At the optB86b-vdW on r2SCAN geometries level, aluminum diffusion by exchange with a vacancy in cubic W (Pm-3n) (on W's site, paired with a vacancy of W) (remark: not checked against measurements) shows an E_m along [010] of 2.65 eV, an upper bound on the migration barrier for three-dimensional diffusion of 2.65 eV, a highest transition-state energy among the impurity hops, referenced to the ground-state impurity–vacancy complex of 2.21 eV and a vacancy–solute binding energy, positive for attraction of 0.08 eV.

According to DFT (PBEsol), V_TiV_Si in hexagonal Ti5Si3 (P63/mcm) (remark: the same calculation in r2SCAN missed its lab check on diffusion in compounds) has an activation energy for migration within the ab plane of 1.78 eV, a basal-plane diffusion activation energy Q, E_f + E_m, stoichiometric composition at 300 °C of 6.29 eV, a migration energy along the c axis of 0.97 eV and a c-axis diffusion activation energy Q, E_f + E_m, stoichiometric composition at 300 °C of 5.49 eV.

According to hybrid DFT (HSE06), As_i migration in ferroelectric orthorhombic HfO2 (path: the lowest for long-range travel along one line, charge -1) (remark: not checked against measurements) has an E_mig of 0.64 eV.

At the DFT (PBEsol) level, the Al adatom on Al-terminated Cmmm Al2Ti(110) (ideal cut, lowest-energy termination, with the a axis shorter than b) (remark: the same calculation in r2SCAN missed its lab check on pure metals' adatoms; this ideal face wouldn't be stable in equilibrium) shows a migration barrier parallel to [001] of 0.77 eV and a migration energy E_m for motion across [001] of 1.02 eV.

At the PBEsol on r2SCAN geometries level, Cu_i migration in cubic TaC (Fm-3m) (remark: not checked against measurements) shows a migration barrier in all three dimensions of 2.49 eV and a formation energy of the highest transition state for Cu migration, referenced to bulk Cu of 8.87 eV.

According to RPBE, diffusion of the Si self-interstitial in bulk C11b WSi2 (remark: not checked against measurements) has an E_mig of 0.40 eV.

According to DFT (r2SCAN), an aluminum vacancy in orthorhombic Cu3Al (Pmmn) (with the a axis shorter than b) (remark: this method missed its lab check on diffusion in compounds; its lowest form is Cu vacancy plus Cu on Al's site) has a migration barrier along the a axis of 1.12 eV, an E_a for diffusion ∥ a, including the formation energy, stoichiometric material at 300 °C of 2.47 eV, a migration barrier along the a axis relative to the lowest metastable state on the path of 1.08 eV, a saddle-point energy relative to the unreconstructed defect, along a of 0.95 eV, an activation energy for migration along [010] of 1.12 eV and a total diffusion barrier along the b axis including defect formation, at stoichiometry and 300 °C of 2.47 eV.

According to DD-r2SCAN, W migration by the interstitial mechanism in wurtzite GaN (P63mc) (path: the lowest for long-range travel within one plane, charge +3) (remark: not checked against measurements) has an E_mig of 1.43 eV and a pressure derivative of the migration barrier, dE_m/dP of 1.4 Å3.

According to DFT (r2SCAN), interstitial silicon in orthorhombic PdSi (Pnma) (remark: this method missed its lab check on diffusion in compounds; its lowest form is Si on Pd's site plus Pd interstitial; a lower path may exist) has a migration barrier along the a axis of 1.05 eV, an E_a for diffusion ∥ a, including the formation energy, stoichiometric material at 300 °C of 3.52 eV and a migration barrier along the a axis relative to the lowest metastable state on the path of 0.38 eV.

At the DFT (r2SCAN) level, Mg migration by the interstitial mechanism in InGaZnO4 (P2/m) (with its cations ordered, path: the lowest for long-range travel along one line, charge +2) (remark: not checked against measurements) shows an E_mig of 0.99 eV, a pressure derivative of the migration barrier, dE_m/dP of -1.1 Å3, a dE_m/dε for in-plane biaxial strain, (001) plane (ε > 0 in tension) of -60 meV/% and a strain coefficient of the migration energy under uniaxial tension along [100] of -52 meV/%.

At the DFT (PBEsol) level, Ta-Si divacancy in TaSi2 (P6222) (remark: the same calculation in r2SCAN missed its lab check on diffusion in compounds; a lower path may exist) shows an activation energy for migration within the ab plane of 2.82 eV, a basal-plane diffusion activation energy Q, E_f + E_m, stoichiometric composition at 300 °C of 6.95 eV, a migration energy along the c axis of 2.82 eV and a c-axis diffusion activation energy Q, E_f + E_m, stoichiometric composition at 300 °C of 6.95 eV.

At the DFT (PBEsol) level, a silicon vacancy in tetragonal W5Si3 (I4/mcm) (remark: the same calculation in r2SCAN missed its lab check on diffusion in compounds) shows a migration energy along the c axis of 1.15 eV and a c-axis diffusion activation energy Q, E_f + E_m, stoichiometric composition at 300 °C of 2.03 eV.